Computed values

At the rVV10 level, an isolated sheet of Nb2S5SeW in Cm (1 layer thick) shows a cleaving energy of 0.47 J/m². At the rVV10 level, an isolated sheet of H4IP in P4/nmm (N = 2 layers) shows a cleaving energy of 0.88 J/m². According to optB86b-vdW, an isolated sheet of nickel diselenide in P-3m1 (1 layer thick) has a cleaving energy of 0.68 J/m². According to rVV10, an isolated sheet of ordered AuBr0.5I0.5 in P42cm (N = 2 layers) has a cleaving energy of 0.38 J/m². According to r2SCAN+D4+SOC, an isolated sheet of AlAsSSi in P3m1 (N = 2 layers) has a cleaving energy of 0.24 J/m². According to r2SCAN+D3(BJ)-ATM, an isolated sheet of As2STe2 in P-1 (1 layer thick) has a cleaving energy of 0.27 J/m². At the r2SCAN+rVV10 level, an isolated sheet of I4O3W2 in C2/m (N = 2 layers) shows a cleaving energy of 0.27 J/m². According to PET-MAD-S 1.6+D3(BJ) (machine-learned potential), an isolated sheet of I4LiSc in C2/m (N = 4 layers) has a cleaving energy of 0.20 J/m². At the HSE06+D3 level, a sheet of GaBNP in C2/m (3 layers) shows a cleaving energy of 0.35 J/m². At the DFT (LDA) level, an isolated sheet of 2H-MoSSe (N = 2 layers) shows a cleaving energy of 0.35 J/m². According to rev-vdW-DF2, a sheet of gamma-H4NBr in P4/nmm (1 layer) has a cleaving energy of 0.32 J/m². According to rev-vdW-DF2, an isolated sheet of alpha-titanium trichloride in R-3 (1 layer thick) has a cleaving energy of 0.23 J/m². According to rVV10, an isolated sheet of PdSe4Sn in P2/m (N = 3 layers) has a cleaving energy of 0.57 J/m². According to PET-MAD-S 1.6+D3(BJ) (machine-learned potential), an isolated sheet of Bi2Sb4Se3Te6 in Cm (1 layer thick) has a cleaving energy of 0.35 J/m². According to rVV10, an isolated sheet of Nb2PtS10Sn2 in Cm (N = 2 layers) has a cleaving energy of 0.40 J/m². According to PET-OMAD-S+D3(BJ) (machine-learned potential), a sheet of HfZrS4 in C2/c (1 layer) has a cleaving energy of 0.67 J/m².